Calculated properties

Calculations on Pb₃Ni₂O₅ in #65 with PBEsol+DMFT yield a calculated energy band gap of 0.5 eV.
With AM05, we obtain for In₄AlP₂As₃ in #160 (remark: doubtful: the gap is so narrow that the bands may be crossed or inverted) a calculated energy band gap of 0.1 eV.
Calculations on Mo5Al3 in I4/mcm (at 4 GPa) with r2SCAN yield a calculated energy band gap of 0.0 eV.
Calculations on CsNa₂Bi in #160 with LDA yield a calculated energy band gap of 0.0 eV.
With PBEsol+DMFT, we obtain for Sc₂PdAg in #225 a calculated energy band gap of 0.0 eV.
Calculations on BaPbRhGe2 in I4mm with HSE06 yield a calculated energy band gap of 0.0 eV.
Calculations on LaPd₂Al₂ in #129 (+1.5% biaxial strain in the (001) plane, other dimensions held) with HSE06 yield a calculated energy band gap of 0.0 eV.
With HISS, we obtain for LaMnSbO6 in P312 (+2% biaxial strain in the (0001) plane, other dimensions held) a calculated energy band gap of 4.5 eV.
Calculations on CaC₂N₂S₂ in #15 with B3LYP yield a calculated energy band gap of 5.0 eV.
Calculations on NaCaTiBiO6 in F-43m with HSE06 yield a calculated energy band gap of 2.8 eV.
Calculations on Zr₄Pd₅In in #123 (+2% uniaxial strain along [110], other dimensions held) with vdW-DF2 yield a calculated energy band gap of 0.0 eV.
With M06-SX, we obtain for Y₂Pt₄MgGa in #164 a calculated energy band gap of 0.0 eV.
Calculations on Hf₂B₃ in #63 with PBEsol yield a calculated energy band gap of 0.0 eV.
With LAK, we obtain for SnGe₄S₅ in #71 a calculated energy band gap of 0.0 eV.
Calculations on FeCo₃Ni₃ in #176 (-3.6% biaxial strain in the (0001) plane) with PBEsol yield a calculated energy band gap of 0.0 eV.
With r2SCAN, we obtain for NaCu₃Se₂ in #166 (remark: doubtful: the gap is so narrow that the bands may be crossed or inverted) a calculated energy band gap of 0.1 eV.
Calculations on HfV₄C₄P in #139 with PBEsol yield a calculated energy band gap of 0.0 eV.
Calculations on Rh₅Al₃ in #65 with TM yield a calculated energy band gap of 0.0 eV.
With r²SCAN-L, we obtain for La₂HfRh₄Ge₃ in #115 a calculated energy band gap of 0.0 eV.
Calculations on Fr₂AsOF₅ in #107 (-2.4% uniaxial strain along [110], other dimensions held) with MVS yield a calculated energy band gap of 4.6 eV.
Calculations on Rb₂Na₃Br₅ in #12 (-1% uniaxial strain along [001]) with r2SCAN yield a calculated energy band gap of 4.6 eV.
Calculations on Li3SbO4 in I4/mmm with HSE06 yield a calculated energy band gap of 3.7 eV.
Calculations on CaMg3La2Pt4 in C222 with PBEsol yield a calculated energy band gap of 0.0 eV.
Calculations on Zr₂CoPtCu₂Sn₂ in #115 with r2SCAN yield a calculated energy band gap of 0.0 eV.